{"formula": "glassy InGaZnO4", "case": "reaction Zn-O + H2S → Zn-SH + H-O of one molecule with one Zn-O bond, at one 1.92 Å bond picked as typical, with the attacked Zn bonded to 4 O, and the leaving O to 1 Ga, 1 Zn and 1 In at angles of 110° and 113° to the bond, in the product", "xc": "r2SCAN+rVV10", "remark": "a learned potential made the glass; other bonds change too", "Bader charge on the attacked Zn atom [e]": 1.23, "q_Bader(leaving O) [e]": -1.30, "Bader charge of the molecule-derived S [e]": -0.58, "QTAIM charge of the transferred H atom [e]": 0.63}
{"formula": "glassy ZnSnO3", "case": "reaction Zn-O + H2 → Zn-H + H-O of one molecule with one Zn-O bond, at one 1.99 Å bond picked as typical, with the attacked Zn bonded to 4 O, and the leaving O to 4 Zn at angles of 90°, 109° and 113° to the bond, with the molecule beside it, before it reacts", "xc": "r2SCAN+rVV10", "remark": "a learned potential made the glass", "Bader charge on the attacked Zn atom [e]": 1.31, "q_Bader(leaving O) [e]": -1.24, "Bader effective charge of the attacking H atom from the molecule [e]": -0.11, "QTAIM charge of the transferred H atom [e]": 0.09}